Computed values

We ran DFT-r2SCAN on monoclinic Cs₃KRb₂Au₃Br₃ in Cm (constrained to the Cs₃KRb₂Au₃Cl₃ lattice) and found that its mean nearest-neighbour (NN) spacing is 3.366 angstrom and its mean distance d$_{avg}$ of the 6 nearest atoms from the Br site is 3.453 angstrom.
We ran PET-OMat-S (machine-learned potential) on MgPb$_2$Sn$_3$Te$_6$ in C2/m and found that its Hill-averaged shear modulus G$_H$ is 19.68 GPa, its Hill Young's modulus E$_H$ is 50.08 GPa, its Poisson's ratio from the Hill-averaged bulk and shear moduli is 0.272, its speed of sound (longitudinal, polycrystalline) is 3.097 km s⁻¹, its speed of sound (shear waves, polycrystal) is 1.733 km s⁻¹ and its Debye temperature Θ$_D$ from the average sound velocity is 179.1 K.